| crystal | space group | case | method | calculated energy gap [eV] |
|---|---|---|---|---|
| MgO (magnesium monoxide) | - | slab cut parallel to the (001) plane, roughly 10 Å in thickness, outermost Mg sites occupied by Cu | WC | 0.00 |
| WNbGe₂Si₂ | C2/m | - | r²SCAN | 0.00 |
| PbMgO₂ | P4mm | - | HSE06@PBE | 2.63 |
| HfWN2O2 | C2/m | - | HSE06@PBE | 2.38 |
| NiBe₃ | I4/mmm | - | PBE | 0.00 |
| AlGaInP₃ (010) | Imm2 | 4.0 Å slab | HSE06@PBE | 2.49 |
| GaInSe₂ | R3m | 2D sheet, layer number N = 1 | PBE0@PBE | 3.01 |
| KNaTe | Pnma | (001) surface, 9.2 Å film | LDA | 1.75 |